Computed values

| Formula | Space group | Case | lab value | Theory | Remark | Result |
|---|---|---|---|---|---|---|
| A15 IrV3 | - | Zr at the vanadium position (Zr_V), 1 in 24 | - | DFT (PBEsol) | - | density of states within about 0.4 eV of the Fermi energy 0.822 states/eV per atom |
| O4SbV | No. 109 | neutral O monovacancy (v_O) (next to 1 Sb and 2 V), 24-atom cell | - | HSE06 hybrid DFT | - | computed largest energy gap near the Fermi level 1.978 eV; computed electronic gap between occupied and empty levels 1.978 eV; total spin moment per cell 8 μ_B; maximum local spin moment 1.647 μ_B |
| TiTaC | R3m | Hf substituting for Ta (site 1 of 2), 1 in 8 | - | HSE06 hybrid DFT | - | density of states within about 0.4 eV of the Fermi energy 0.423 states/eV per atom |
| Ag3Al2Au8 | No. 65 | - | - | r2SCAN+SOC | - | density of states within about 0.4 eV of the Fermi energy 0.291 states/eV per atom |
| Al5GaHf2 | No. 21 | - | - | HSE06 hybrid DFT | doubtful: it includes the strain energy of another functional's geometry | formation energy from the elements -0.44 eV atom⁻¹ |
| Mg2MnO6Pb | No. 146 | - | - | DFT (PBEsol) | - | me* 0.91 m₀ |
| Ra2PdO3 | Immm | (100) surface, 7.9 Å film | - | MGGAC | - | computed energy band gap 0.20 eV |
| N2TiW | No. 156 | - | - | DFT (PBEsol) | - | formation energy from the elements -0.82 eV atom⁻¹ |
| AgCd2GaSe4 | No. 6 | Si at the Ga position (Si_Ga), 1 in 4 | - | DFT (PBEsol) | - | computed electronic gap between occupied and empty levels 0.000 eV |
| La5NiTe2 | Pbam | (010) surface, 12.5 Å film | - | HSEsol | - | workfunction 2.83 eV |
| Bi2O2Te | I4/mmm | Ta substituting for Bi, 1 in 10 | - | SevenNet-0 (machine-learned potential) | - | substitution energy E_sub -1.94 eV |
| BaInO5Ta(010) surface | No. 15 | 9.7 Å film | - | HSE12s | - | electron affinity 3.68 eV |
| In2Al3P5 | R3m | - | - | optB88-vdW | - | me* 0.36 m₀ |
| Al2Ga3P5(010) surface | No. 44 | 9.6 Å film | - | PET-MAD-S 1.6+D3(BJ) (machine-learned potential) | - | γ_surf 1.03 J/m^2 |
| Cd8S4SeTe3 | No. 1 | neutral Cd monovacancy (V_Cd) (site 3 of 8), 32-atom cell | - | DFT-LDA | - | maximum local spin moment 0.001 μ_B |
| VNi | P4/nmm | (101) surface, 10.3 Å film | - | r2SCAN+rVV10 | - | workfunction 4.78 eV |
| In4P3Sb | R3m | (11-20) surface, 6.4 Å film | - | DFT-LDA | - | computed energy band gap 0.51 eV |
| Ag3Cu2Al3 | R3m | (11-20) surface, 5.7 Å film | - | DFT (PBEsol) | - | density of states within about 0.2 eV of the Fermi energy 0.369 states/eV per atom |
| Au5Cs4K(110) surface | No. 123 | 5.9 Å film | - | WC | - | electron affinity 1.39 eV |
| IrMn3 | No. 221 | neutral antisite Mn on the Ir sublattice (Mn_Ir), 32-atom cell, Mn-rich | - | r2SCAN meta-GGA | - | ΔEf 1.07 eV |
| cementite (CFe3) | - | - | saturation moment per atom = 1.2 μB (cementite, 291 K, average per Fe atom at 18 C) | DFT (PBEsol) | - | total magnetic moment per atom 1.22 μB per atom |
| In2Al6As6BiSb | Cm | - | - | HSE06 hybrid DFT | - | excess enthalpy over a mechanical mixture of P3m1 InAl3As3Sb and P3m1 InAl3As3Bi 0.163 meV/atom |
| rutile MgF2 | P42/mnm | (100) surface, 13.9 Å film | bulk MgF2 (P42/mnm): band gap = 12.0 eV | HSE12 | - | computed minimum direct band gap 9.493 eV |
| F6InPt | No. 12 | - | - | r2SCAN+rVV10 | - | formation energy from the elements -1.94 eV atom⁻¹ |